First-principles data

Compound & Case & Functional & Remark & Infrared intensity (per cell, field normal to the surface) [km/mol] \\
\hline
Si(111) covered with hydrogen except at the reacting site & band of the Si-H stretch of SiH bonded to three Si (2 modes per cell) beside the reacting site before the step SiHCl3(g) → SiHCl2* + Cl* (at two neighbouring top atoms (bare Si and bare Si)), 1.2 nm² per periodic cell & DFT-PBEsol & not checked against measurements & 20 \\
α-cristobalite SiO$_{2}$(101) surface with 4.9 single silanol groups per nm² & band of the torsion of OH bonded to Si (one mode per cell) at the reacting site after the step O-H* + SiMe3(OEt) → O-SiMe2(OEt)* + CH4, 1.6 nm² per periodic cell & DFT-PBEsol & not checked against measurements; the product may have lower forms; less sure, as it couples to atoms that were held & 2.0 \\
β-phase Si$_{3}$N$_{4}$ (0001) surface with areal densities of 6.0 NH$_{2}$/nm² and 6.0 NH/nm² & band of the bend of CH bonded to two C and Ru (mixed with the C-C stretch of CH bonded to two C and Ru; the 2nd highest in wavenumber of 4 such; 2 modes per cell) at the reacting site after the step N-H* + RuCp2 → N-Ru(C5H5)* + CpH, 1.5 nm² per periodic cell & rev-vdW-DF2 & not checked against measurements; the product may have lower forms & 0.2 \\